Calculated properties

Sc2PtGa3 (No. 156) by LDA → density of states within about 0.2 eV of the Fermi energy 0.552 states/eV per atom
NbCu3 (No. 139) by LAK → density of states within about 0.2 eV of the Fermi energy 0.361 states/eV per atom, average v_F 4.159 10⁵ m/s
L12 MnNi3, uniaxially strained by +1% along [001] by HSE06 → density of states within about 0.2 eV of the Fermi energy 0.309 states/eV per atom, near-E_F spin polarization -22.72 %, largest on-site spin moment 3.948 μ_B, energy relative to the unstrained structure 0.260 meV atom⁻¹, stress along the uniaxial loading direction (positive for tension) 0.820 GPa [observed: unstrained MnNi3 (Pm-3m): ordered moment = 3.2 μB (for Mn, ordered alloy)]
hafnium monosilicide (No. 63) by r2SCAN → density of states within about 0.2 eV of the Fermi energy 0.243 states/eV per atom, average v_F 5.563 10⁵ m/s, direction-averaged ω_p 3.870 eV, direction-averaged ρλ 23.03 10⁻¹⁶ Ω m²
Y4AgZn (No. 123) by r²SCAN+D3(BJ)+SOC → density of states within about 0.2 eV of the Fermi energy 1.303 states/eV per atom
VTaAl6 (No. 123) by vdW-DF-cx (remark: doubtful: the average over energy may be far from the value at the Fermi level itself, and can even change the other way) → density of states within about 0.2 eV of the Fermi energy 0.183 states/eV per atom
HfZrHg2 (No. 99) by PBEsol → density of states within about 0.2 eV of the Fermi energy 0.887 states/eV per atom, average v_F 3.647 10⁵ m/s
Hf2TiS2Se4 (P3m1), -3% biaxial strain in the (0001) plane by r²SCAN+D3(BJ) → density of states within about 0.2 eV of the Fermi energy 0.123 states/eV per atom, energy relative to the unstrained structure 20.88 meV atom⁻¹, average in-plane stress (σ_xx + σ_yy)/2 (tensile > 0) -4.995 GPa
Zr4C3N (No. 123) by rSCAN → density of states within about 0.2 eV of the Fermi energy 0.193 states/eV per atom
MoPt3Al2 (No. 123), at the lattice parameters of MoRu3Al2 by LDA → density of states within about 0.2 eV of the Fermi energy 0.763 states/eV per atom, largest on-site spin moment 0.000 μ_B
HfTa2V3C3 (No. 156) by LDA → density of states within about 0.2 eV of the Fermi energy 0.633 states/eV per atom
Ti4AuIn3 (No. 123), at the lattice parameters of Zr4AuIn3 by r2SCAN → density of states within about 0.2 eV of the Fermi energy 0.948 states/eV per atom